We ran r2SCAN on Cu3CaO4 [Cmmm] and found that its highest spin magnetic moment among all atomic sites is 0.573 μ_B. We ran SevenNet-l3i5 (machine-learned potential) on Pt3CoNb4Ge4 [Pm] and found that its formation energy from the elements is -0.54 eV atom⁻¹. We ran HSE06@PBE on a sheet of CdCl2 [R-3m] (5 layers) and found that its CBM depth below vacuum is 3.97 eV. We ran r2SCAN on manganese-site iron (next to 8 Mn) in CoMn3 [Fm-3m] (1 in 24) (remark: doubtful: it includes the strain energy of another functional's geometry) and found that its substitution energy is 9.22 eV.